DFT results

Q: What does r²SCAN give for Se on O's site in monoclinic HfO2 [P21/c] (on the O site with 3 Hf neighbours at a mean 2.08 Å, net spin 0 μB at charge +2 and 1 μB at charge +1) (remark: it has rearranged away from the named sites; one charge is never the lowest (negative U); from an extrapolated curve; such barriers missed their lab check, and real ones can be far lower)?
A: The electron capture barrier E_b (classical, CCD, initial charge state q = +2) is 0.13 eV.